NaSr3Sb2H [Immm], (100) surface, 9.4 Å film by r2SCAN → specific surface energy 0.8 J m⁻²
Ruddlesden-Popper Sr2TiO4 [I4/mmm], (001) surface, 18.8 Å film by TPSS (remark: doubtful: it includes the strain energy of another functional's geometry) → specific surface energy 0.6 J m⁻²
KLiZnTe2 [I-4m2], (100) surface, 4.3 Å film by r2SCAN+D3(BJ)-ATM → specific surface energy 0.4 J m⁻²
MgSc3Fe2 [P4/mmm], (110) surface, 4.4 Å film by HSE06 (remark: doubtful: it includes the strain energy of another functional's geometry) → specific surface energy 1.7 J m⁻²
In4GeS3 [Pmmn], (100) surface, 13.9 Å film by r2SCAN → specific surface energy 0.3 J m⁻²
(100) LaSnO surface [P4/nmm, no. 129], 10.1 Å film by LDA (remark: doubtful: it includes the strain energy of another functional's geometry) → specific surface energy 0.8 J m⁻²
(010) LaCuO3 surface [Ama2, no. 40], 12.7 Å film by PBEsol → specific surface energy 1.0 J m⁻²
Zr4Ag [I4/mmm], (001) surface, 10.6 Å film by HISS (remark: doubtful: it includes the strain energy of another functional's geometry) → specific surface energy 1.3 J m⁻²
(010) Ca2Pd2Bi surface [C2/c, no. 15], 11.3 Å film by r2SCAN → specific surface energy 0.8 J m⁻²
(100) Mg4Rh3Cu surface [I4/mmm, no. 139], 6.6 Å film by r2SCAN+rVV10 (remark: doubtful: it includes the strain energy of another functional's geometry) → specific surface energy 1.8 J m⁻²
indium monobismuthide (InBi) [P-6m2, no. 187], (11-20) face, 15.4 Å film by r2SCAN+SOC → specific surface energy 0.1 J m⁻²
Cd2Hg3STe4 [Cm], (010) surface, 6.8 Å film by PBEsol → specific surface energy 0.2 J m⁻²
(001) Sc5SbTe4 surface [I4/m, no. 87], 8.7 Å film by HISS (remark: doubtful: it includes the strain energy of another functional's geometry) → specific surface energy 0.4 J m⁻²
(11-20) MoNiCu surface [P-6m2, no. 187], 10.2 Å film by SevenNet-0 (machine-learned potential) → specific surface energy 1.8 J m⁻²
zinc tungsten oxide (ZnWO4) [P2_1/c, no. 14], (010) face, 9.3 Å film by GAM (remark: doubtful: it includes the strain energy of another functional's geometry) → specific surface energy -0.5 J m⁻²
Co3Zn [R-3m], (11-20) surface, 3.8 Å film by r2SCAN → specific surface energy 2.2 J m⁻²
(100) Na2MgSnSe4 surface [I-4, no. 82], 13.8 Å film by HSE06 (remark: doubtful: it includes the strain energy of another functional's geometry) → specific surface energy 0.3 J m⁻²
(11-20) BaRh2Zn surface [R-3m, no. 166], 6.6 Å film by PET-OMat-S (machine-learned potential) → specific surface energy 0.9 J m⁻²
IrGeP [Pmn21], (010) surface, 10.8 Å film by r2SCAN → specific surface energy 2.2 J m⁻²
(100) YMnFeGe2 surface [I-4m2, no. 119], 7.8 Å film by MS-B86bl (remark: doubtful: it includes the strain energy of another functional's geometry) → specific surface energy 1.6 J m⁻²
(110) IrCo4Al5 surface [P4/mmm, no. 123], 8.1 Å film by HSE06 (remark: doubtful: it includes the strain energy of another functional's geometry) → specific surface energy 2.4 J m⁻²
(100) LaPdSi surface [I4_1md, no. 109], 8.5 Å film by vdW-DF2 (remark: doubtful: it includes the strain energy of another functional's geometry) → specific surface energy 1.2 J m⁻²
(100) CaRuP surface [P4/nmm, no. 129], 12.1 Å film by AM05 (remark: doubtful: it includes the strain energy of another functional's geometry) → specific surface energy 1.4 J m⁻²
(10-10) Au3Ag3Al2 surface [P-62m, no. 189], 6.3 Å film by HSE06 (remark: doubtful: it includes the strain energy of another functional's geometry) → specific surface energy 1.1 J m⁻²
(100) ordered Cd0.6Zn0.4S0.6Se0.4 surface [Imm2, no. 44], 8.1 Å film by PBEsol → specific surface energy 0.4 J m⁻²
(11-20) ordered In0.5Al1.5NAs surface [P3m1, no. 156], 3.6 Å film by HSE06 (remark: doubtful: it includes the strain energy of another functional's geometry) → specific surface energy 0.3 J m⁻²
K4MgCdSn2 [P-6m2], (11-20) surface, 13.0 Å film by r2SCAN+rVV10 (remark: doubtful: it includes the strain energy of another functional's geometry) → specific surface energy 0.4 J m⁻²
(10-10) Ta2Ni3Zn surface [P6_3/mmc, no. 194], 12.6 Å film by AM05 (remark: doubtful: it includes the strain energy of another functional's geometry) → specific surface energy 3.2 J m⁻²
RbHg2InTe4 [I222], (010) surface, 4.4 Å film by PET-MAD-S 1.6 (machine-learned potential) → specific surface energy 0.1 J m⁻²
Fe3Ni5 [R3m], (11-20) surface, 6.2 Å film by r2SCAN → specific surface energy 2.3 J m⁻²
(010) ScAsTe surface [Pnma, no. 62], 3.9 Å film by LDA (remark: doubtful: it includes the strain energy of another functional's geometry) → specific surface energy 0.9 J m⁻²
(110) MgZr4Rh5 surface [P4/mmm, no. 123], 9.2 Å film by SevenNet-0 (machine-learned potential) → specific surface energy 1.4 J m⁻²